Computed values

We ran PBEsol on orthorhombic CoNi₂Si₆ (cobalt nickel silicide) (Fmmm, #69) and found that its density of states within about 0.4 eV of the Fermi level is 0.164 states/eV per atom.